DFT results

We ran HSE06 on a (100) film of MgCdZn4O6 (about 13 Å thick ({001} on the underlying tetragonal axes)) and found that its VBM depth below vacuum is 6.20 eV.

We ran PBEsol on the (11-20) surface of SrMg5P4 in P-3m1 (4.2 Å film) and found that its VBM depth below vacuum is 4.38 eV.

When the Cs₃RbK₂Sb₂(112̄0) surface in P3m1, #156 (12.3 Å film) is calculated with PBEsol, the VBM depth below vacuum is 2.38 eV.

When a two-dimensional crystal of CdSn₂I₆ in C2/m, #12 (2 layers) is calculated with HSE06+D3, the VBM depth below vacuum is 6.16 eV.

When the La₅As₄Bi(110) surface in I4/mmm, #139 (9.3 Å film) is calculated with r2SCAN, the VBM depth below vacuum is 3.73 eV.

We ran SG4 on the NaCdAs(001) surface in Pnma, #62 (8.0 Å film) and found that its VBM depth below vacuum is 3.00 eV.

We ran rMGGAC on the KLiMgO₂(110) surface in C2/m, #12 (9.5 Å film) and found that its VBM depth below vacuum is 3.64 eV.

When the Ca₄PbTe₅(110) surface in I4/mmm, #139 (9.5 Å film) is calculated with r2SCAN+rVV10, the VBM depth below vacuum is 4.60 eV.